Task: estimate the DFT-r2SCAN result for CuZn2Te2I [P3m1].
Answer: shear modulus G 22 GPa and Young's modulus E 56 GPa

Q: What does DFT-r2SCAN give for CaCoAl4As2 [R-3m]?
A: The shear modulus G is 61 GPa and the Young's modulus E is 146 GPa.

Task: estimate the DFT-r2SCAN result for wolframite-type scandium tantalate.
Answer: shear modulus G 79 GPa and Young's modulus E 209 GPa

Q: What does DFT-r2SCAN give for tetragonal diplatinum silicide?
A: The shear modulus G is 75 GPa and the Young's modulus E is 203 GPa.

Q: What does DFT-r2SCAN give for Ti3Po2O10 [C2/c, #15]?
A: The shear modulus G is 75 GPa and the Young's modulus E is 190 GPa.

Q: What does DFT-r2SCAN give for RhLi2H3 [Immm, #71]?
A: The shear modulus G is 45 GPa and the Young's modulus E is 111 GPa.

Q: What does r2SCAN+U give for NiMg7O8 [P4/mmm, #123]?
A: The shear modulus G is 132 GPa and the Young's modulus E is 315 GPa.

Task: estimate the DFT-r2SCAN result for half-Heusler NiScSb.
Answer: shear modulus G 74 GPa and Young's modulus E 183 GPa

Q: What does r2SCAN+U give for CdVO3 [Pnma]?
A: The shear modulus G is 34 GPa and the Young's modulus E is 92 GPa.

Task: estimate the DFT-r2SCAN result for CaSrTe2 [R-3m, #166].
Answer: shear modulus G 24 GPa and Young's modulus E 60 GPa

Task: estimate the DFT-r2SCAN result for AlZr3C2 MAX phase [P63/mmc, #194].
Answer: shear modulus G 113 GPa and Young's modulus E 271 GPa

Q: What does DFT-r2SCAN give for ZrPtGe [P63mc]?
A: The shear modulus G is 65 GPa and the Young's modulus E is 170 GPa.

Task: estimate the DFT-r2SCAN result for Rh8ZnGeSi2 [Pm].
Answer: shear modulus G 85 GPa and Young's modulus E 226 GPa

Task: estimate the DFT-r2SCAN result for BaCsP [F-43m, #216].
Answer: shear modulus G 5 GPa and Young's modulus E 15 GPa

Task: estimate the r2SCAN+rVV10 result for V2PdSe6 [C2/m, #12].
Answer: shear modulus G 22 GPa and Young's modulus E 56 GPa

Task: estimate the DFT-r2SCAN result for Sn3RuTc2Pa3 [P-62m, #189].
Answer: shear modulus G 28 GPa and Young's modulus E 79 GPa